Computed values

1. Ag2Au6Al (Immm, orthorhombic): PET-OMAD-S (machine-learned potential) average volume per atom 16.6 Å3/atom
2. PdNi4 (C2/m, monoclinic): PET-OMat-S (machine-learned potential) average volume per atom 11.8 Å3/atom
3. Mg2Hg2SeS3 (Pm): PET-OMAD-S (machine-learned potential) average volume per atom 24.7 Å3/atom
4. Nb5CrMn4 (P4/mmm): r2SCAN meta-GGA average volume per atom 14.4 Å3/atom
5. Ca4YSe5 (I4/mmm, tetragonal): r2SCAN meta-GGA average volume per atom 25.5 Å3/atom
6. NaCuZrTe3 (Pnma): MACE-MPA-0+D3(BJ) (machine-learned potential) average volume per atom 25.3 Å3/atom
7. Y2ScIrGa3SnGe (Pm, monoclinic): r²SCAN+SOC average volume per atom 19.9 Å3/atom
8. ZrBrCl (R3m, rhombohedral): r²SCAN+D3(BJ) average volume per atom 23.1 Å3/atom